Computed values

Task: estimate the CCSD(T)//PBE0-D3(BJ) result for the gas-phase reaction AlMe2(OAc) → AlMe2 + OAc (remark: not checked against measurements; the program warned about an electronic state).
Answer: ΔH_diss(298 K) of the bond 592.2 kJ/mol